DFT results

La3AgAl3Ge2 (P31m), neutral Al interstitial, 27-atom cell | N12 | density of states within about 0.4 eV of the Fermi level 0.542 states/eV per atom
trigonal Hf5S2Se6Te2 (P3m1), As_Te center (site 1 of 2), substitution level 1/6 | r2SCAN+D3(BJ) | density of states within about 0.4 eV of the Fermi level 0.128 states/eV per atom
trigonal Pd4Ag5Sn3 (P3m1), Li_Ag center (site 2 of 5), substitution level 1/20 | DFT-r2SCAN | density of states within about 0.4 eV of the Fermi level 0.349 states/eV per atom
trigonal TaCr3Al2C2 (P3m1) | TM | density of states within about 0.4 eV of the Fermi level 0.730 states/eV per atom
1T-NbS2 (P-3m1), Ni substituting for Nb, 1 in 9 | rVV10 | density of states within about 0.4 eV of the Fermi level 0.537 states/eV per atom
cubic HfTaFe4 (F-43m), Al_Fe center, substitution level 1/16 | r2SCAN+rVV10 | density of states within about 0.4 eV of the Fermi level 0.634 states/eV per atom | spin polarisation near the Fermi level 6.21 % | largest spin moment on one atom 2.346 μB
Mg5Pd4In4 (P-1), neutral B interstitial, 26-atom cell | DFT-r2SCAN | density of states within about 0.4 eV of the Fermi level 0.303 states/eV per atom
orthorhombic HfWSi (Pnma), Sc_Hf center, substitution level 1/8 | DFT-r2SCAN | density of states within about 0.4 eV of the Fermi level 0.339 states/eV per atom
trigonal K3ZrTa2O9 (P-3m1), neutral v_K center (site 1 of 2), supercell of 45 atoms | DFT-PBEsol | density of states within about 0.4 eV of the Fermi level 0.448 states/eV per atom
rhombohedral Ca3LaAl8 (R3m) | DFT-HSE06 | density of states within about 0.4 eV of the Fermi level 0.434 states/eV per atom | shear modulus (Hill average) 41.71 GPa | Young's modulus (Hill average) 101.8 GPa | elastic constant C11 113.4 GPa | elastic constant C12 33.46 GPa | elastic constant C13 33.96 GPa
tetragonal Ba2La2Zr3TiN10 (I4mm) | DFT-r2SCAN | density of states within about 0.4 eV of the Fermi level 0.547 states/eV per atom | energy of mixing from BaLaTi2N5 and BaLaZr2N5 in the P4/mmm structure 2.388 meV/atom
HfW2MoSi7As (Amm2), close pair | WC | density of states within about 0.4 eV of the Fermi level 0.279 states/eV per atom
trigonal Sn3Ge4C (P3m1), neutral v_Sn center (site 1 of 3), supercell of 32 atoms | MS2 | density of states within about 0.4 eV of the Fermi level 0.209 states/eV per atom
cubic BaNbO3, Yb_Ba center, substitution level 1/8 | DFT-r2SCAN (remark: doubtful) | density of states within about 0.4 eV of the Fermi level 0.400 states/eV per atom
Sc2C (P-3m1), Ag substituting for Sc, 5.56% Ag | DFT (LDA) | density of states within about 0.4 eV of the Fermi level 0.772 states/eV per atom
tetragonal RuIrO4 (I41md) | BLYP | density of states within about 0.4 eV of the Fermi level 0.529 states/eV per atom